First-principles data

β-Si₃N₄ (space group P6₃/m, hexagonal), S-on-N substitution (site 2 of 2), substitution level 1/24
functional: PBEsol
remark: doubtful: it includes the strain energy of another functional's geometry
energy of substitution: 5.53 eV

zincblende HgSe, As-on-Se substitution, substitution level 1/16
functional: PBEsol
energy of substitution: 1.04 eV

trigonal InAgAu₃ (space group P3m1, trigonal), Zn-on-In substitution, substitution level 1/6
functional: PBEsol
remark: doubtful: it includes the strain energy of another functional's geometry
energy of substitution: 0.59 eV

2H-MoS₂, W-on-Mo substitution, +1.5% biaxial strain in the (0001) plane, 1/8 doping
functional: r²SCAN
remark: doubtful: it includes the strain energy of another functional's geometry
energy of substitution: 0.25 eV